Calculated properties

crystal & space group & case & method & remark & result \\
\hline
Al4Sb3As & P-43m, #215 & Re_Al, an ordered alloy, in the growth that favours it most, with chemical potentials relative to the elements of -0.21 eV for Re and -0.48 eV for Al & r²SCAN+rVV10 with HSE06 band edges & the defect may not keep this charge in a larger cell; not checked against measurements & ΔE_f(q = +3) with the Fermi energy at the VBM 3.93 eV \\
bare monoclinic HfO2(-111) & - & surface Hf atom (bonded to 6 O, and to Cl of the adsorbate; 1.3 Å below the adsorbate-free surface's top heavy atom; one of 4 alike) beside reacted SiMeCl3 (split into CH3Cl2Si (on Hf and O) and Cl (on Hf)), coverage 0.76 per nm² & PBEsol ΔSCF on r²SCAN+rVV10 geometries & its lab check passed, but had no case like this; other products may be lower; less sure for a transition metal in a compound & Hf 4f7/2 core-level shift with respect to the substrate line 0.13 eV \\
H-covered Al0.5Ga0.5N(0001) surface & - & reaction H* + H* → H2(g) (recombinative desorption) at two neighbouring top atoms (Ga-H and Ga-H), H on three top atoms in four, 1.02 nm² cell & HSE06-D3(BJ)//r²SCAN+rVV10 & not checked against measurements; one random arrangement of the alloy & ΔE_rxn (to separated products) 2.55 eV; ΔE_rxn to the adsorbed products, prior to product desorption 2.16 eV; desorption energy of the gas-phase product 0.39 eV \\
hafnon (HfSiO4) & - & Y_Hf–P_Si pair, charge -1, spin 1/2, about C1 symmetry, nucleus: Y with 8 O at 2.22 to 2.41 Å, part of the defect, 3.79 Å from the atom with the most spin & HSE06 & this charge is never the stable one; the isotropic part lacks core polarization & yttrium-89 principal hyperfine coupling closest to zero -0.90 MHz; intermediate-magnitude principal component of A(⁸⁹Y) -0.93 MHz; yttrium-89 principal hyperfine coupling of greatest magnitude -1.22 MHz \\
the gas-phase protolysis Nb(CH3)3Cl2 + N2H4 → Nb(NH2NH)(CH3)2Cl2 + CH4 & - & - & PBE0-D3(BJ)//ωB97X-D3(BJ) & the same calculation in ωB97M-V missed its lab check on activation energies & ΔH‡(298 K) relative to separated reactants on the singlet surface 2.2 kJ/mol \\
gallium zinc oxide (amorphous, 5 Ga per 1 Zn) & - & O atom (neighbours Ga at 1.83 Å (which has 4 O), Ga at 1.87 Å (4 O), Zn at 2.04 Å (5 O); 2.43 Å from the defect) at interstitial H (charge -1; as H on metal; nearest metals Ga at 1.5 Å, Zn at 2.2 Å, Ga at 2.7 Å, Ga at 3.0 Å and Ga at 3.3 Å) & r2SCAN & such values missed their lab check; a learned potential made the glass; usually not the lowest form at this charge; includes a lasting rearrangement of the glass; the sign means little, as η is near 1 & ¹⁷O NMR quadrupolar coupling parameter C_Q 5.74 MHz; EFG asymmetry parameter η 0.88 \\
formation of neutral [La(C6H4O2)(OH)(H2O)4] plus H2O and H⁺ from the [La(C6H4O2)(H2O)6]⁺ cation in water & - & ligand, in any protonation state: catecholate & r²SCAN-D4/SMD//B3LYP-D4 with 12 explicit outer waters & the same calculation in ωB97M-V/SMD missed its lab check; the method's mean absolute error on like measurements is 2.6 log units & dissociation constant (pKa, 25 °C) 9.5 \\
a parallel bilayer of MgBr2 on ZrSe2 in AbC AbC stacking & - & sites lettered from the bottom, anions in capitals, strained to a common lattice & rev-vdW-DF2 with spin-orbit coupling & not checked against measurements & valence-band maximum (VBM) at Γ vs. vacuum above the slab -5.507 eV; contribution of layer 1 from the bottom to the valence band maximum 100 %; contribution of layer 2 from the bottom to the valence band maximum 0.00 %; conduction band edge at M with respect to the vacuum level above the slab -5.177 eV; proportion of the conduction-band-edge state localised in layer 1 from the bottom 100 %; proportion of the conduction-band-edge state localised in layer 2 from the bottom 0.00 % \\
gaseous AsH2(SH) & - & name: (sulfanyl)arsine & G0W0@ωB97X-D3(BJ)//ωB97X-D3(BJ) & not checked against measurements & electron binding energy of occupied level 7, numbered downward from the highest with degenerate levels taken together 23.3 eV \\
Be/Zr co-doped rocksalt AlN with 16.7% Be and 16.7% Zr on the cation sites & - & stress-free, one quasi-random Al32Be8Zr8N48 cell & PBEsol & not checked against measurements & unit-cell dimension a 4.158 Å \\
m-ZrO2 & - & C_O, on the O site with 3 Zr neighbours at a mean 2.09 Å, net spin 1 μB at charge +3 and 2 μB at charge +2 & HISS & it has rearranged away from the named sites; one charge is never the lowest (negative U); the spin is unsure & mass-weighted structural difference ΔQ = (Σ m_i ΔR_i²)^½ between charge states +3 and +2 5.92 amu^½ Å; maximum displacement of any atom between the q = +3 and q = +2 geometries 1.03 Å \\
OH-terminated amorphous InGaZnO4 (6.9 OH nm⁻²) & - & reaction O-H* + Sn(iPr)(NMe2)3 → O-Sn(iPr)(NMe2)2* + HNMe2 (first ligand exchange), 1.16 nm² cell & r²SCAN+rVV10 & one patch of a glass that a learned potential made & d_Sn–O (newly formed bond, final state) 1.95 Å \\
beta-Si3N4 & - & Hg_Si, charge -1, spin 1/2, about Cs symmetry, nucleus: Hg with 4 N at 2.07 to 2.16 Å, part of the defect, 2.16 Å from the atom with the most spin & r²SCAN on HSE06 geometries & - & Voronoi spin population of the atom 0.148 electrons \\
amorphous In-Ga-Zn-O (In:Ga:Zn = 1:4:1) & - & In atom (bonded to 5 O at 2.05 to 2.39 Å), defect-free, quenched sample 8 & HSE06 on r²SCAN geometries & such values missed their lab check, which had only other elements; a learned potential made the glass & ¹¹⁵In NQCC (C_Q) -208 MHz \\
AbC CaB-stacked parallel bilayer of CdCl2 over HfSe2 & - & sites lettered from the bottom, anions in capitals, strained to a common lattice & rev-vdW-DF2 & not checked against measurements & potential step (top vacuum minus bottom vacuum) 72.0 mV \\
reaction SiH4* + Cl* -> SiH3* + HCl* on silicon-terminated CoSi2(111) precovered with 9.9 Cl/nm² & - & 1.12 nm² cell & rev-vdW-DF2 & not checked against measurements; the surface itself rearranges; the layer rearranges into a lower form than its reference; an adsorbed state may be short-lived; the layer has a lower arrangement that the search missed; may include a further rebuilding of the surface & reaction energy at infinite separation of the adsorbed species 0.87 eV \\
orthorhombic Hf0.5Zr0.5O2(100) on amorphous SiO2 & - & O atom (bonded to 1 H at 0.98 Å, 1 Si at 1.64 Å and 1 Hf at 2.30 Å; bonded to the added H; 0.7 Å into the amorphous SiO2 from the interface) at an O vacancy with added H (charge +3; 1.4 Å into the amorphous SiO2 from the interface) in a stack & HSE06 ΔSCF & atoms' shifts narrowly missed their lab check; one small model of the interface; the alloy is an ordered stand-in; includes a wider rearrangement of the stack; atoms move off their sites; the passivant doesn't stay bonded at the defect; includes this model's interface dipole & chemical shift of the O 1s line relative to its mean in defect-free orthorhombic Hf0.5Zr0.5O2 3.34 eV \\
pristine copper (111) substrate & - & Si atom (bonded to 3 O and C) of intact adsorbed SiPh(OMe)3, coverage 0.67 per nm² & RPBE ΔSCF on r²SCAN+rVV10 geometries & its lab check passed, but had no case like this & Si 2p3/2 binding energy (referenced to the Fermi level, calibrated to one measured line) 102.30 eV \\
α-quartz SiO2 & P3_221, #154 & Na_i–B_Si pair, charge +1, spin 1/2, about C1 symmetry & DD-PBE0 on HSE06 geometries & not fully relaxed & total spin population on the B atoms 0.00 electrons; total spin population on the Na atoms 0.00 electrons; total spin population on the O atoms 1.01 electrons; total spin population on the Si atoms -0.01 electrons \\
stibnite Sb2S3 & Pnma & N on S's site, on the 4c site with 3 Sb neighbours at a mean 2.75 Å & r²SCAN+rVV10 & a lower state may be missing & unpaired electron count at charge +5 0.0; unpaired electron count at charge -1 0.0 \\
amorphous In-Ga-Zn-O (In:Ga:Zn = 5:1:3) & - & In atom (with a share of the trapped electrons; neighbours O at 2.07, 2.20, 2.30 and 2.44 Å; nearest metal In at 2.90 Å; 1.64 Å from the defect) at an O vacancy with one H 2.5 Å away (charge -1; as H on metal; the missing O was bonded to 3 In and 1 Zn; the metals nearest to the vacant site are In at 1.6 Å, In at 1.8 Å, Zn at 2.7 Å, In at 2.7 Å and In at 3.3 Å) & r²SCAN ΔSCF & not checked against measurements; a learned potential made the glass; metals trap two of the electrons, and in HSE06 such forms are almost never as stable as charge +1; without the cell's charged background, about 0.2 eV higher per unit of positive charge & ΔBE(In 3d) relative to the In mean in the defect-free film -0.05 eV \\
amorphous Ga2O3 & - & O atom (bonded to 3 Ga; 3.72 Å from the defect) at an O vacancy (charge +2; the missing O was bonded to 3 Ga; nearest metals Ga at 1.9 Å, Ga at 1.9 Å, Ga at 2.0 Å, Ga at 3.1 Å and Ga at 3.2 Å) & r2SCAN & such values missed their lab check; a learned potential made the glass & ¹⁷O NMR quadrupolar coupling parameter C_Q 4.19 MHz; EFG asymmetry parameter η 0.46 \\
the product complex of the gas-phase silylation InF3 + Si2Cl6 → In(SiCl3)F2 + SiCl3F & - & singlet & PW6B95-D3(BJ)//ωB97X-D3(BJ) & not checked against measurements & ΔH(298 K) relative to separated reactants -182.0 kJ/mol \\
unsupported (110) slab of rutile TiO2 (space group P42/mnm) containing 6 cation layers & - & 2×1 cell, bare, doped with 1 La for Ti and 1 F for O per 38 Å² cell, dopants in the second cation layer & LDA on r²SCAN+rVV10 geometries & not checked against measurements & solution energy (taking up hexagonal La2O3 and HF and giving off rutile TiO2 and H2O) 0.509 eV per La; doping-induced change in the vacuum level difference (dopant-side surface minus opposite surface) 0.47 eV \\
TiC & Fm-3m & (211) surface, 15.9 Å slab, relaxed in the 1×1 cell, a cut that shares one atomic plane's atoms between the two sides, with C outermost on one side and Ti on the other, on the side cut with C outermost, for the C atom 0.44 Å below the outermost atom & r2SCAN & may depend on the slab's thickness; r2SCAN probably overstates the clean faces' magnetism; the clean faces are a reconstruction, which may need heat to form & outward relaxation relative to the bulk-terminated position 0.12 Å; in-plane displacement from the bulk position 0.30 Å; partial charge from Bader analysis -0.70 e; minimum C-C distance 1.286 Å; magnetic moment on the atom 0.00 Bohr magnetons \\
amorphous In-Ga oxide (In:Ga = 1:5) & - & Ga atom (bonded to 4 O; 2.31 Å from the defect) at interstitial H (charge -1; as a hydroxyl; nearest metals Ga at 2.3 Å, Ga at 2.6 Å, In at 2.7 Å, Ga at 2.8 Å and Ga at 3.1 Å) & r2SCAN & such values missed their lab check; a learned potential made the glass; metals trap two of the electrons, and in HSE06 such forms are almost never as stable as charge +1 & gallium-71 quadrupolar coupling C_Q 16.6 MHz; EFG asymmetry parameter η 0.12 \\
the reaction CH3OH* → CH3* + OH* on Rh(111) precovered with 2.5 Me-amd per nm² & - & 1.57 nm² cell, Me-amd: N,N'-dimethylacetamidinate & rev-vdW-DF2 & not checked against measurements & reaction energy at infinite separation of the adsorbed species -0.10 eV \\
gaseous BBr3(py) & - & name: tribromo(pyridine)boron & binary-encounter-Bethe (BEB) theory on G0W0 levels//ωB97X-D3(BJ) & not checked against measurements & peak position of the electron-impact ionization cross section 66 eV \\
model 3 of the (Si2O)≡Si• dangling bond near the Si(001)/SiO2 interface & - & 0.7 Å into the Si from interface 2, total charge -1, reaction: Si-H + H in a bond of the channel → bare Si + H2 & r2SCAN & one path at one site in one model; the bonds that change differ from those named; the products have a lower arrangement; the same calculation in HSE06 missed its lab check & energy of the final state relative to the neutral dangling bond alone, H2 in the gas and an electron at the conduction edge of Si 0.89 eV \\
AlN & - & K_Al, charge -1, spin 1/2, about Cs symmetry, nucleus: Al with 4 N at 1.87 to 1.90 Å, 4.48 Å from the atom with the most spin, mean of 2 alike & r²SCAN on HSE06 geometries & the isotropic part lacks core polarization & ²⁷Al Fermi contact coupling A_iso 4.32 MHz; axial part b of the aluminum-27 hyperfine interaction (A∥ = A_iso + 2b) 1.61 MHz \\
indium gallium oxide (amorphous, 3 In per 1 Ga) & - & O atom (bonded to 3 In; 3.73 Å from the defect) at an O vacancy (charge +2; the missing O was bonded to 3 In and 1 Ga; nearest metals In at 2.2 Å, Ga at 2.2 Å, In at 2.3 Å, In at 2.5 Å and In at 3.3 Å) & r2SCAN & not checked against measurements; a learned potential made the glass; the structure isn't a minimum in HSE06; without the cell's charged background, about 0.2 eV higher per unit of positive charge; with the core hole its sign may differ & initial-state ΔBE(O 1s) vs. the O mean in the defect-free film -0.30 eV; initial-state O 1s core-level shift (CLS) from the same atom's binding energy in the pristine structure 0.32 eV \\
F/TaSi2(10-12) (adatom, Si-terminated surface, preadsorbed SiCl at 2.6 nm⁻²) & - & 1.53 nm² cell & RPBE//rev-vdW-DF2 & the same calculation in rev-vdW-DF2 missed its lab check on clean surfaces & adsorption energy ΔE_ads (exothermic negative) -4.75 eV; ΔΔE_ads vs. clean surface (positive = weaker binding) -0.04 eV \\